| Formula | Theory | Energy from the start [eV] |
|---|---|---|
| Si: the Si(001) surface with 1 Cl and 2 Ge added, structure a702a6 | PBEsol | -1.21 |